Computed values

r2SCAN meta-GGA gives IrRuGa2 in #225 a bulk elastic modulus of 239 GPa.
PET-MAD-S 1.6 (machine-learned potential) predicts that Al3Ag4MgCa2 in #115 (cell parameters taken from Ca2MgAg4Ga3) has a bulk elastic modulus of 63 GPa.
r²SCAN+D3(BJ) predicts that HfSe2 (hafnium(IV) selenide) in #62 has a bulk elastic modulus of 90 GPa.
PET-MAD-S 1.6 (machine-learned potential) gives InGa5AsBi5 in P3m1 a bulk elastic modulus of 45 GPa.
r2SCAN meta-GGA gives ScAgSe2 in #156 a bulk elastic modulus of 63 GPa.
r2SCAN meta-GGA predicts that α′-InAg3 has a bulk elastic modulus of 92 GPa.
DFT (PBEsol) gives TlBiSTe in R3m (on the lattice of KBiSTe) a bulk elastic modulus of 26 GPa.
DFT (PBEsol) predicts that FePd2Ga in P4/mmm has a bulk elastic modulus of 180 GPa.
r2SCAN meta-GGA gives ordered Nb0.8Ta0.2C in #87 a bulk elastic modulus of 317 GPa.
PET-MAD-S 1.6 (machine-learned potential) predicts that CdNaF3 in #161 has a bulk elastic modulus of 56 GPa.
PET-OMAD-S (machine-learned potential) predicts that CdSrCs2Sb2 in #115 has a bulk elastic modulus of 18 GPa.
PET-OMat-S (machine-learned potential) predicts that PdRh6Mg in #12 has a bulk elastic modulus of 198 GPa.
DFT (PBEsol) gives Pt2MoTeSe5 in Cm a bulk elastic modulus of 45 GPa.
DFT (PBEsol) predicts that Pt3Ni3Zn2 in Pmmm has a bulk elastic modulus of 217 GPa.
LC-ωPBE+SOC gives AuCa2P in #160 a bulk elastic modulus of 38 GPa.
DFT (PBEsol) predicts that Ga2AgS3Br in #8 (cell parameters taken from AgGa2S3I) has a bulk elastic modulus of 32 GPa.